amorphous SiO2 with 4.1 OH per nm², benzoic acid adsorbed, 1.45 nm² cell by transition-state theory on HSE06-D3(BJ)//r2SCAN+rVV10 (remark: not checked against measurements; one patch of a glass that a learned potential made; the slab has a lower form) → Arrhenius activation energy of molecular desorption at 250 °C 1.44 eV, log10(k_des/s⁻¹) for molecular desorption at 150 °C 2.1, log10(k_des/s⁻¹) for molecular desorption at 250 °C 5.4, log10(k_des/s⁻¹) for molecular desorption at 350 °C 7.6, log10(k_des/s⁻¹) for molecular desorption at 450 °C 9.2
bare Ru(0001), CF3C2H4SH adsorbed, 1.01 nm² cell by transition-state theory on optB88-vdW//r2SCAN+rVV10 (remark: not checked against measurements) → Arrhenius activation energy of molecular desorption at 250 °C 1.52 eV, log10(k_des/s⁻¹) for molecular desorption at 150 °C 0.4, log10(k_des/s⁻¹) for molecular desorption at 250 °C 3.9, log10(k_des/s⁻¹) for molecular desorption at 350 °C 6.2, log10(k_des/s⁻¹) for molecular desorption at 450 °C 7.9
clean W(110), MoF6 adsorbed on a full inhibitor layer of pyridine (bound by pyridine → C5H4N* + ½ H2; 4.7 per nm²), less one molecule per cell,, 1.48 nm² cell by transition-state theory on rev-vdW-DF2//r2SCAN+rVV10 (remark: not checked against measurements; it binds more strongly between the inhibitors; the adsorbed precursor is ionized, so this holds only at about one per cell; with estimated vibrations) → Arrhenius activation energy of molecular desorption at 400 °C 1.74 eV, log10(k_des/s⁻¹) for molecular desorption at 250 °C -1.5, log10(k_des/s⁻¹) for molecular desorption at 400 °C 2.3, log10(k_des/s⁻¹) for molecular desorption at 550 °C 4.6
amorphous Al2O3 with 7.2 OH/nm², isopropoxodimethylaluminium adsorbed on a full inhibitor layer of bis(dimethylamino)dimethylsilane (bound by SiMe2(NMe2)2 + H* → SiC4H12N* + C2H7N; 1.8 per nm²), less one molecule per cell,, 1.11 nm² cell by transition-state theory on rev-vdW-DF2//r2SCAN+rVV10 (remark: not checked against measurements; one patch of a glass that a learned potential made; the slab has a lower form; with estimated vibrations) → Arrhenius activation energy of molecular desorption at 250 °C 2.04 eV, log10(k_des/s⁻¹) for molecular desorption at 150 °C -3.7, log10(k_des/s⁻¹) for molecular desorption at 250 °C 0.9, log10(k_des/s⁻¹) for molecular desorption at 350 °C 4.1